Calculated properties

Hf2ZrS2Se4 (P3m1), As substituting for Se (site 3 of 4), 1 in 16 | GGA-PBE (remark: doubtful: it includes the strain energy of another functional's geometry) | energy of substitution: 2.18 eV
CuPt-ordered GaAlAs2, Si_Al defect, sublattice concentration 1/7 | r²SCAN (remark: doubtful: it includes the strain energy of another functional's geometry) | energy of substitution: 2.26 eV
In6P3SbAs2 (P31m), S substituting for P, 1 in 9 | GGA-PBE (remark: doubtful: it includes the strain energy of another functional's geometry) | energy of substitution: -0.22 eV
Hf3ZrO8 (#25), N_O defect (site 6 of 6), sublattice concentration 1/16 | SevenNet-0 (machine-learned potential) | energy of substitution: 5.13 eV
InSi2TaO8 (#119), Pb_In defect, sublattice concentration 1/4 | GGA-PBE | energy of substitution: 2.99 eV
SrPd2As2 (#10), Zn_Pd defect, sublattice concentration 1/12 | r²SCAN | energy of substitution: 0.39 eV
HfPdSi (Pnma), Al substituting for Si, 1 in 8 | GGA-PBE | energy of substitution: 0.97 eV
K6Cl5Br (P2/m), Sr substituting for K (site 4 of 4), 1 in 12 | PET-OMAD-S (machine-learned potential) | energy of substitution: -0.64 eV
CuGaSSe (Cc), Br substituting for S, under +0.75% of biaxial strain in the (001) plane ({001} on the underlying tetragonal axes), 1 in 8 | vdW-DF-C09 (remark: doubtful: it includes the strain energy of another functional's geometry) | energy of substitution: 1.43 eV
rutile-type silicon dioxide, Ag_Si defect, sublattice concentration 1/8 | GGA-PBE (remark: doubtful: it includes the strain energy of another functional's geometry) | energy of substitution: 10.56 eV
D022 TiAl3 (I4/mmm), Ge substituting for Al (site 2 of 2), 1 in 27 | GGA-PBEsol | energy of substitution: -0.17 eV
In4As3P (#215), Ge_As defect, sublattice concentration 1/12 | PET-OMAD-S (machine-learned potential) | energy of substitution: 1.08 eV